- Pt atom migration along the coincidence-matched Cu(111)/TiN(111) heterointerface with Ti-terminated TiN, 4:3 coincidence cell, rotation angle 30°, TiN strained by -2.4% and -2.4%: RPBE (remark: the same calculation in r2SCAN missed its lab check; an idealized interface) relative energy of substitutional Pt, referenced to the most stable Pt state there 0.00 eV, energy of the Pt–vacancy complex on Cu sites above the most stable Pt configuration there 0.81 eV